Computed values

RuCp2 adsorbed on Ru(0001), with a quarter layer of O in hcp hollows (2×2), coverage 0.99 per nm², intact
functional: r2SCAN+rVV10
shortest C-Ru bond length between adsorbate and surface: 2.37 angstrom
shortest H-Ru bond length between adsorbate and surface: 1.95 angstrom
largest adsorption-induced change in C-H bond length: 0.058 angstrom
largest adsorption-induced change in Ru-C bond length: 0.024 angstrom
largest-magnitude change in C-C bond length on adsorption (signed): 0.017 angstrom